Simulation summary

r²SCAN predicts that orthorhombic B6CoY2 (Pbam) has a mean Bader effective charge QB of Y of 1.74 e, a mean Bader effective charge QB of Co of 0.25 e and a mean Bader effective charge QB of B of -0.62 e. r²SCAN gives cubic europium hexaboride (Pm-3m) a Eu 5d orbital occupancy per atom of 1.2, a normalized first moment of the occupied Eu 5d projected density of states about EF of -5.24 eV, a Eu 4f orbital occupancy per atom of 6.8, a normalized first moment of the occupied Eu 4f projected density of states about EF of -0.28 eV, a B 2p orbital occupancy per atom of 2.4 and a normalized first moment of the occupied B 2p projected density of states about EF of -4.97 eV. r2SCAN+rVV10 predicts that orthorhombic Bi2Sb2Y5 (Cmce) has an electronic DOS at the Fermi energy of 0.52 per eV per atom. r²SCAN gives orthorhombic MoPd5Pt2 (Pbam) a NN Pd–Pt separation of 2.70 angstrom, a NN Mo–Pd separation of 2.71 angstrom, a NN Mo–Pt separation of 2.71 angstrom and a smallest palladium–palladium separation d_min of 2.73 angstrom. r2SCAN+rVV10 gives monoclinic S2SbTe3Y6 (C2/m) a zz component of the Sb electric-field-gradient tensor in its principal axis system of -0.64 ×10²¹ V/m², a Sb quadrupolar asymmetry parameter ηQ of 0.41, an unsigned quadrupole coupling constant (QCC) of Sb of 8.38 MHz, a Sb NQR frequency ν_NQR (highest line) of 2.44 MHz, a zz component of the S electric-field-gradient tensor in its principal axis system of 0.15 ×10²¹ V/m² and a S quadrupolar asymmetry parameter ηQ of 0.54. r²SCAN predicts that orthorhombic AuRh5Ti6 (Immm) has a modulus of the Ti atomic spin moment with SO coupling of 0.41 Bohr magnetons. r²SCAN gives tetragonal IrPt2 (I4/mmm) a ħω_p (intraband, unscreened) of 7.90 eV, a minimum Drude plasma frequency over polarization directions of 7.83 eV, a −ε1/ε2 at 633 nm of 0.97, a solar energy absorption of an opaque layer of 19 %, a luminous transmittance of a 10 nm thick film of 13 % and a hyperbolic bandwidth of 0.00 eV. r²SCAN gives orthorhombic Ni3Rh2Y (Cmmm) a 450 nm reflectance of 63 %, a 550 nm reflectance of 67 %, a 633 nm reflectance of 67 % and a 650 nm reflectance of 67 %. r2SCAN+U gives rhombohedral Cr3FeMn2O8 (R-3m) a convex hull distance ΔE_hull of 3 meV atom⁻¹ and a volumetric mass density of 4.91 g/cm³. r²SCAN gives tetragonal Ge2NbSb2V (P4mm) a bulk modulus K of 128 GPa. r²SCAN predicts that rhombohedral AuPt2Ru (R-3m) has a volume of 15.4 Å³/atom. r2SCAN+rVV10 gives Na3Sr2NbSe6 (C2/m) an effective mass of electrons along the crystallographic b axis of 1.1 m_e, an effective mass of electrons at an angle of 3° to the crystallographic a axis of 1.1 m_e and a me* at 3° from the ab-plane normal of 1.3 m_e. r²SCAN gives YGa2Al (Pnma) a volume of 19.6 Å³/atom. r2SCAN+rVV10 predicts that monoclinic C7H4N3OTl (P21/c) has a mean Tl Bader volume of 28.7 Å3, a mean C Bader volume of 10.0 Å3, a mean O Bader volume of 13.8 Å3, a mean N Bader volume of 16.5 Å3 and a mean H Bader volume of 6.6 Å3. r²SCAN predicts that tetragonal AlAuSe2 (I-42m) has a r2SCAN band gap without spin-orbit coupling of 2.31 eV. HSE gives orthorhombic Na2Se5Si2 (Cmcm) a calculated Eg^dir of 3.55 eV and a calculated band gap in the presence of spin-orbit coupling of 3.46 eV. r2SCAN+U predicts that Ca3FeScSi3O12 (Ia-3) has a Fe 3d orbital occupancy per atom of 5.6, an occupied Fe 3d band center relative to the valence band maximum of -5.51 eV, a Sc 3d orbital occupancy per atom of 1.2, an occupied Sc 3d band center relative to the valence band maximum of -2.91 eV, a Si 3p orbital occupancy per atom of 0.9 and an occupied Si 3p band center relative to the valence band maximum of -3.93 eV. r2SCAN+rVV10 predicts that Rb2Tc3Se6 (C2/c) has a volume of 25.0 Å³/atom. r²SCAN predicts that orthorhombic Sn3Sr2Zn5 (Ibam) has a mean imaginary part of the interband dielectric function from 800 to 2500 nm of 29. r2SCAN+rVV10 gives monoclinic BeBr4In2 (P21/m) a formation energy of -0.92 eV per atom. r2SCAN+rVV10 predicts that tetragonal CsI2K2ORb (I4mm) has a volume of 37.5 Å³/atom. r2SCAN+U predicts that monoclinic Ge2MgNiO6 (C2/c) has a magnetic moment of 0.00 μB per atom. r2SCAN+rVV10 predicts that K2NaPmBr6 (P21/c) has a mh* (13° from c) of 2.9 m_e, a hole effective mass along the b axis of 7.2 m_e and a hole effective mass at 13° from the normal to the bc plane of 8.5 m_e. r²SCAN gives tetragonal Cu4Te4Ti (I-42m) an effective mass of electrons in the (001) plane of 1.1 m_e and a me* along c of 0.86 m_e. r²SCAN gives hexagonal BiC2GeTi4 (P-6m2) a mean imaginary part of the interband dielectric function from 800 to 2500 nm of 31. r²SCAN predicts that trigonal HfLaO6Ta (P-31c) has a NN Ta–O separation of 1.99 angstrom, a NN Hf–O separation of 2.08 angstrom and a NN La–O separation of 2.47 angstrom. r²SCAN gives rhombohedral AgO6RuSr2 (R3) a NN Ru–O separation of 1.88 angstrom, a NN Ag–O separation of 2.17 angstrom and a NN Sr–O separation of 2.44 angstrom. r²SCAN gives Cs2KScF6 (Fm-3m) a convex hull distance ΔE_hull of 0.0 meV atom⁻¹, a cohesion energy of 4.75 eV per atom and a volumetric mass density of 3.99 g/cm³. r²SCAN gives tetragonal Ca5Ge2Pt (I4/mcm) a number of electrons per f.u. not assigned to any atom of 0.03. r²SCAN predicts that TlMgF3 (Pm-3m) has a single-crystal elastic constant C11 of 128 GPa, a single-crystal elastic constant C12 of 56.6 GPa and a single-crystal elastic constant C44 of 47.3 GPa. r2SCAN+U gives triclinic Fe3Mg2Mo5O30Sr10 (P-1) a convex hull distance ΔE_hull of 5 meV atom⁻¹ and a volumetric mass density of 5.52 g/cm³. r2SCAN+rVV10 gives Ca3Pt (Cmcm) an electronic DOS at the Fermi energy of 0.45 per eV per atom.